BaSrAmSbO6 [P-1] / r2SCAN / effective mass of electrons: 8.30 m0
NaCoPO4 [P21/c] / r²SCAN+U / effective mass of electrons: 13.00 m0
GdCrTeO6 [P-31c] / r²SCAN+U / effective mass of electrons: 1.50 m0
Cu2CoSiS4 [Pmn21] / r2SCAN / effective mass of electrons: 5.70 m0
Mo3SCl7 [P3m1] / r²SCAN+U+rVV10 / effective mass of electrons: 1.80 m0
Co2SiO4 [Imma] / r²SCAN+U / effective mass of electrons: 14.00 m0
V2O3 [P-1] / r²SCAN+U / effective mass of electrons: 13.00 m0
Na3Sc2SbSe6 [C2/m] / r2SCAN / effective mass of electrons: 1.60 m0
InSnF7 [P21/c] / r2SCAN / effective mass of electrons: 0.43 m0
C10H14N2O6 [C2] / r²SCAN+rVV10 / effective mass of electrons: 5.80 m0
CH4N4O2 [Fdd2] / r²SCAN+rVV10 / effective mass of electrons: 7.80 m0
Mg2ZnTeO6 [R3] / r2SCAN / effective mass of electrons: 0.39 m0
KYGeSe4 [P21] / r²SCAN+rVV10 / effective mass of electrons: 1.20 m0
NaBaSbS3 [P21/c] / r²SCAN+rVV10 / effective mass of electrons: 0.63 m0
La2TmInO6 [P21/c] / r2SCAN / effective mass of electrons: 0.60 m0
K2USnSe4 [P2/m] / r²SCAN+rVV10 / effective mass of electrons: 7.80 m0
Cs2RbIn9 [I-4m2] / r2SCAN / effective mass of electrons: 0.13 m0
Rb2Pt3Se4 [Fmmm] / r²SCAN+rVV10 / effective mass of electrons: 0.71 m0
Ba3PN [Pmc21] / r²SCAN+rVV10 / effective mass of electrons: 0.60 m0
CdAu2O4 [I41/a] / r2SCAN / effective mass of electrons: 3.10 m0
Cu2C5NH4SBr [Pc] / r2SCAN / effective mass of electrons: 2.40 m0
C9H14N4O [P-1] / r²SCAN+rVV10 / effective mass of electrons: 8.90 m0
EuGd2O4 [Fd-3m] / r2SCAN / effective mass of electrons: 0.82 m0
K4BaNp3O12 [Im-3m] / r2SCAN / effective mass of electrons: 3.20 m0
ZrNF [R-3m] / r2SCAN / effective mass of electrons: 0.89 m0
CaI2 [P-3m1] / r²SCAN+rVV10 / effective mass of electrons: 0.76 m0
quadruple perovskite TmCu3Fe4O12 [Im-3] / r²SCAN+U / effective mass of electrons: 13.00 m0
AlCrO3 [R-3] / r²SCAN+U / effective mass of electrons: 6.00 m0
Co2P2O7 [C2/c] / r²SCAN+U / effective mass of electrons: 28.00 m0
CuCo11O16 [P2/m] / r²SCAN+U / effective mass of electrons: 5.90 m0
La3NBr6 [Pbca] / r²SCAN+rVV10 / effective mass of electrons: 14.00 m0
LaPrZr2O7 [Imma] / r2SCAN / effective mass of electrons: 1.00 m0